Calculated properties

We ran r2SCAN+rVV10 on a free-standing (100) slab of polar orthorhombic (Pca21) ZrO₂ with 6 cation layers (polar axis [001], H₂O-covered surfaces (1 H₂O/26 Å² each)) (remark: not checked against measurements) and found that its mean cation–O bond length for 2-coordinate O at the surface is 2.00 Å, its average net atomic charge (Bader) of surface oxygen with 2 cation neighbors is -1.24 e, its mean cation–O bond length for 3-coordinate O at the surface is 2.15 Å, its average net atomic charge (Bader) of surface oxygen with 3 cation neighbors is -1.36 e, its mean surface M–(μ_2-OH) distance is 2.17 Å and its average Bader charge per surface OH group with 2 cation neighbors is -0.68 e.
We ran r2SCAN+rVV10 on a free-standing (001) slab of polar orthorhombic (Pca21) Hf₀.₅Zr₀.₅O₂ with 4 cation layers ([001] polar axis, Hf and Zr on alternating atomic planes, coverage per 26 Å² of 1 OH⁻ (positive face) and 1 H⁺ (negative face)) (remark: not checked against measurements) and found that its average M–O_2c bond length on the negative polar face is 2.01 Å, its mean atoms-in-molecules (AIM) charge per O atom bonded to 2 cations at the negative (P−) polar face is -1.24 e, its average M–O_3c bond length on the negative polar face is 2.16 Å, its mean atoms-in-molecules (AIM) charge per O atom bonded to 3 cations at the negative (P−) polar face is -1.35 e, its avg. OH–cation bond length (CN 2, negative polar face) is 2.19 Å and its average Bader charge q_B of OH bridging 2 cations on the negatively polarised face is -0.68 e.